Computed values

[r²SCAN+D3(BJ)] monoclinic Te₄As₃PSe₂ (Cm) (remark: doubtful: it includes the strain energy of another functional's geometry): formation enthalpy = 0.03 eV/atom
[GGA-PBEsol] orthorhombic V₃GeC (Cmcm): formation enthalpy = -0.56 eV/atom
[SCAN] NbCr3Al2C2 (P3m1) (remark: doubtful: it includes the strain energy of another functional's geometry): formation enthalpy = -0.14 eV/atom
[GGA-PBEsol] orthorhombic PbCd₂STe₂ (Imm2): formation enthalpy = -0.32 eV/atom
[MACE-MPA-0 (machine-learned potential)] trigonal SnMo₂Se₈ (P3̄m1) (remark: doubtful: it includes the strain energy of another functional's geometry): formation enthalpy = -0.04 eV/atom
[SevenNet-l3i5 (machine-learned potential)] cubic Mg₂ScNbO₆ (Fm3̄m): formation enthalpy = -2.33 eV/atom
[RPA@r²SCAN] rhombohedral ScBN₂ (R3m): formation enthalpy = -0.66 eV/atom
[GGA-PBEsol] orthorhombic La₃RuIn (Fmmm): formation enthalpy = -0.34 eV/atom
[GGA-PBEsol] LiAg2TlSe2 (P-3m1): formation enthalpy = -0.38 eV/atom
[r²SCAN] tetragonal Pb₆CdSe₇ (I4/mmm): formation enthalpy = -0.66 eV/atom
[HSE] Nb₂Co₃Si Laves phase: formation enthalpy = -0.13 eV/atom
[rVV10] monoclinic C₈H₇NTe₂ (P2₁): formation enthalpy = 0.09 eV/atom
[HSE] tetragonal NbAgGe₂ (P4/nmm): formation enthalpy = -0.18 eV/atom
[r²SCAN] monoclinic Zn₃Sn₃Se₄Te₂ (C2/m): formation enthalpy = -0.28 eV/atom
[r²SCAN] Mg5CuIn (P4/mmm): formation enthalpy = -0.08 eV/atom
[LDA] La4NbZrO10 (Amm2) (remark: doubtful: it includes the strain energy of another functional's geometry): formation enthalpy = -3.52 eV/atom
[SOGGA11] orthorhombic VAsSiO (Pmma): formation enthalpy = -0.60 eV/atom
[RPA@r²SCAN] tetragonal YNbO₄ (P4̄m2): formation enthalpy = -3.15 eV/atom
[r²SCAN] orthorhombic Ta₅Nb₃N₈ (Amm2): formation enthalpy = -1.27 eV/atom
[r²SCAN] monoclinic CaSc₂TiP₄ (P2/m): formation enthalpy = -1.39 eV/atom
[r²SCAN] HfTi3CrC5 (R3m): formation enthalpy = -0.76 eV/atom
[LDA] Zr4IrZn3 (Pmmm) (remark: doubtful: it includes the strain energy of another functional's geometry): formation enthalpy = -0.45 eV/atom
[HSE] rhombohedral Li₄CuCl₅ (R3m): formation enthalpy = -1.68 eV/atom
[PET-OMat-S (machine-learned potential)] orthorhombic RuNiPd₄ (Amm2): formation enthalpy = 0.13 eV/atom
[r²SCAN] tetragonal Ba₂MnSO₆ (P4/mmm) (remark: not the ground state): formation enthalpy = -1.97 eV/atom
[PET-OMAD-S (machine-learned potential)] ScNbN2 (P-3m1): formation enthalpy = -1.70 eV/atom
[r²SCAN+D3(BJ)] hexagonal InAl₃Se₄ (P6₃mc): formation enthalpy = -0.76 eV/atom
[SevenNet-l3i5 (machine-learned potential)] monoclinic MnFeCo₂Pd₆ (P2₁/m): formation enthalpy = -0.04 eV/atom
[LDA] tetragonal Lu₃Rh₂Pt (P4/mmm): formation enthalpy = -1.03 eV/atom
[GGA-PBEsol] orthorhombic FePtPdNi (Pmm2): formation enthalpy = -0.13 eV/atom
[LDA] Sc6Ru3Pd2 (Immm): formation enthalpy = -0.64 eV/atom
[vdW-DF-C09] trigonal Sn₂Zn₂SeTe₃ (P3m1) (remark: doubtful: it includes the strain energy of another functional's geometry): formation enthalpy = -0.11 eV/atom